Simulation summary

N12-SX run on trigonal In4Ga2Te3Se3 in P3m1 finished: computed Eg (direct) = 1.050 eV